DFT results

Q: What does r²SCAN give for Ni$_{5}$PdAl$_{6}$ (space group #65) (remark: metallic, and in good metals electrons carry most of the heat)?
A: The ratio of bulk to shear moduli (K/G) is 2.27, the speed of longitudinal sound waves is 6.60 km/s, the transverse sound velocity is 3.48 km/s, the Debye-averaged speed of sound is 3.89 km/s, the T$_{Debye}$ is 503 K and the minimum phonon thermal conductivity is 1.4 W m-1 K-1.

Task: estimate the r²SCAN result for Ni$_{3}$Sn (space group #59) (remark: metallic, and in good metals electrons carry most of the heat).
Answer: ratio of bulk to shear moduli (K/G) 2.81, speed of longitudinal sound waves 5.32 km/s, transverse sound velocity 2.61 km/s, Debye-averaged speed of sound 2.93 km/s, T$_{Debye}$ 376 K and minimum phonon thermal conductivity 1.1 W m-1 K-1